First-principles data

Al2YLaO6 in R32, no. 155 / DFT (PBE) / computed minimum direct band gap 4.634 eV
InScYN3 in I4mm, no. 107, (100) plane strained biaxially by +2% / WC / computed minimum direct band gap 0.528 eV
Zr2HfSiO8 in Pmmm, no. 47 / DFT (PBEsol) / computed minimum direct band gap 1.650 eV
ordered InP0.5As0.5 in P-4m2, no. 115 / hybrid DFT (HSE06) / computed minimum direct band gap 0.651 eV